Calculations on the (21-31) facet of rhombohedral ScNi3Cu2 in R3m (NSP calculation) with DFT-r2SCAN yield a surface energy γ of 2.14 J m-2. Calculations on the (0001) facet of hexagonal Ba2Th3Sn3C in P63/mcm (a different cut) with DFT-r2SCAN yield a surface energy γ of 0.74 J m-2.